formula; space group; functional; result
hexagonal Ni2In; P63/mmc; DFT (PBEsol); density of states within about 0.2 eV of the Fermi level 0.683 states/eV per atom
GaSbO4; P1; PET-MAD-S 1.6+D3(BJ) (machine-learned potential); "shear modulus (Hill average) 45.76 GPa; Young's modulus (Hill average) 124.7 GPa; Poisson's ratio (Hill average) 0.362; longitudinal speed of sound in a polycrystal 6.103 km/s; transverse speed of sound in a polycrystal 2.837 km/s; elastic Debye temperature 410.6 K"